Computed values

We ran r2SCAN on YbCoGa₅ (P4/mmm) and found that its density is 8.33 g/cm3, its E_hull (compound itself excluded from the hull) is -15 meV atom⁻¹, its E_coh is 3.41 eV/atom and its density of states at the Fermi level is 0.39 per eV per atom.

We ran HSE06 on Cs2LiLuCl6 (Fm-3m) and found that its formation energy from the elements is -2.3 eV/atom.

We ran evGW0 from r2SCAN on NaLiHgS₂ (P3m1) and found that its minimum direct band gap (evGW0) is 2.18 eV.

When La₃Ni₄Ga₂ (C2/m) is calculated with r2SCAN, the density is 7.46 g/cm3, the E_hull (compound itself excluded from the hull) is 18 meV atom⁻¹, the E_coh is 4.49 eV/atom and the density of states at the Fermi level is 0.78 per eV per atom.